First-principles data

PET-OMat-S (machine-learned potential) predicts that tetragonal Ta4Sc5S [I4/mmm, No. 139] has a heat of formation of -0.29 eV atom⁻¹.
DFT (PBEsol) gives orthorhombic CuMnZr2 [Immm, No. 71] a N(E) within ~0.4 eV of EF of 0.878 states/eV per atom and a relative energy vs. the P4/mmm ordering with 33% heteroatomic pairs of 22.16 meV/atom.
DFT (r2SCAN) predicts that orthorhombic Ni3PdB2 [Fmm2, No. 42] has a heat of formation of -0.17 eV atom⁻¹.
OFR2 predicts that trigonal Sn2SrTe3 [P-3m1, No. 164] has a cell volume per atom of 33.2 Å3/atom.
DFT (PBEsol) gives monoclinic Ni3Pd3FeMn [C2/m, No. 12] a heat of formation of -0.07 eV atom⁻¹.
MACE-MPA-0 (machine-learned potential) predicts that orthorhombic Cu3Pd2Co2 [Imm2, No. 44] (+2% strain along the [100] axis, no transverse cell relaxation) has an E_strain of 3.565 meV/atom and a longitudinal stress in uniaxial tension (+) or compression (−) of 4.337 GPa.
PET-OMat-S (machine-learned potential) gives B2 cobalt aluminide (remark: without LO-TO splitting) a top zone-centre optical mode of 326 cm-1.
DFT (PBEsol) predicts that monoclinic AlNi4Ca4 [C2/m, No. 12] (+1.5% (010) biaxial strain) (remark: doubtful) has a N(E) within ~0.2 eV of EF of 0.532 states/eV per atom.